Simulation summary

Within HSE06 ΔSCF on r²SCAN+rVV10 geometries, a C atom (in a molecule with no bond to the surface; bonded to 3 H and O) of intact adsorbed SiMe3(OMe) on (101) surface of α-cristobalite SiO2 with a single-silanol density of 4.9 nm⁻² (adsorbed at a surface density of 0.61 × 10¹⁴ per cm²) (remark: its lab check passed, but had no case like this) is found to have a C 1s core-level binding energy (CLBE, from the surface's pre-adsorption vacuum level, aligned to one measured peak) of 292.09 eV.